Calculated properties

With HSE06 on r2SCAN+rVV10 geometries, we obtain for a 5-layer stack of MoS2 in AbA BcB CaC AcA BaB stacking (sites lettered from the bottom, anions in capitals) (remark: not checked against measurements) a mean electrostatic potential at layer 2's atoms minus layer 1's (from the bottom) of -43.4 mV, a mean electrostatic potential at layer 3's atoms minus layer 2's (from the bottom) of -51.8 mV, a mean electrostatic potential at layer 4's atoms minus layer 3's (from the bottom) of -0.2 mV and a mean electrostatic potential at layer 5's atoms minus layer 4's (from the bottom) of 43.6 mV. With r2SCAN+rVV10, we obtain for the AbA BcB AbA CaC AcA polytype of 5-layer WSe2 (registry given bottom first, anions in caps) (remark: not checked against measurements) a mean electrostatic potential at layer 2's atoms minus layer 1's (from the bottom) of -38.6 mV, an electron transfer upward from layer 1 to layer 2 of 1.35 ×10¹² cm⁻², a mean electrostatic potential at layer 3's atoms minus layer 2's (from the bottom) of 47.6 mV, an electron transfer upward from layer 2 to layer 3 of -1.46 ×10¹² cm⁻², a mean electrostatic potential at layer 4's atoms minus layer 3's (from the bottom) of 47.8 mV and an electron transfer upward from layer 3 to layer 4 of -1.45 ×10¹² cm⁻². Calculations on a 5-layer WS2 slab with the stacking sequence AbA BcB AbA BcB AbA (registry given bottom first, anions in caps) with HSE06 on r2SCAN+rVV10 geometries (remark: not checked against measurements) yield a mean electrostatic potential at layer 2's atoms minus layer 1's (from the bottom) of -41.2 mV, a mean electrostatic potential at layer 3's atoms minus layer 2's (from the bottom) of 48.8 mV, a mean electrostatic potential at layer 4's atoms minus layer 3's (from the bottom) of -48.8 mV and a mean electrostatic potential at layer 5's atoms minus layer 4's (from the bottom) of 41.2 mV. Calculations on a 3-layer stack of InSe in AbbA CaaC AbbA stacking (registry given bottom first, anions in caps) with LDA (remark: not checked against measurements) yield a mean electrostatic potential at layer 2's atoms minus layer 1's (from the bottom) of 34.8 mV and a mean electrostatic potential at layer 3's atoms minus layer 2's (from the bottom) of -34.7 mV. With rev-vdW-DF2 with spin-orbit coupling, we obtain for a 5-layer stack of BN in Ab Ca Bc Cb Ba stacking (registry given bottom first, anions in caps) (remark: not checked against measurements) a mean electrostatic potential at layer 2's atoms minus layer 1's (from the bottom) of -108.2 mV, a mean electrostatic potential at layer 3's atoms minus layer 2's (from the bottom) of -137.0 mV, a mean electrostatic potential at layer 4's atoms minus layer 3's (from the bottom) of -1.4 mV and a mean electrostatic potential at layer 5's atoms minus layer 4's (from the bottom) of 105.0 mV. Calculations on a 3-layer stack of MoSe2 in AbA BcB AbA stacking (sites lettered from the bottom, anions in capitals) with HSE06 on r2SCAN+rVV10 geometries (remark: not checked against measurements) yield a mean electrostatic potential at layer 2's atoms minus layer 1's (from the bottom) of -37.3 mV and a mean electrostatic potential at layer 3's atoms minus layer 2's (from the bottom) of 37.3 mV. With rev-vdW-DF2 with spin-orbit coupling, we obtain for a 4-layer stack of H-MoTe2 in AbA BcB CaC AbA stacking (registry given bottom first, anions in caps) (remark: not checked against measurements) a mean electrostatic potential at layer 2's atoms minus layer 1's (from the bottom) of -49.5 mV, a mean electrostatic potential at layer 3's atoms minus layer 2's (from the bottom) of -59.6 mV and a mean electrostatic potential at layer 4's atoms minus layer 3's (from the bottom) of -65.7 mV.